Computed values

otherwise bare GaSb(110), reaction SH* → S* + H* (decomposition of an adsorbed fragment; the group's H moves to a surface Sb atom that is three or more bonds from its site, and its S atom bonds to a surface Sb atom that is bonded to its site) at two bonded surface atoms (Ga-SH and Sb-H), 1.58 nm² surface cell / r2SCAN+rVV10 / length of the new H-Sb bond in the product: 1.70 Å / length of the new S-Sb bond in the product: 2.47 Å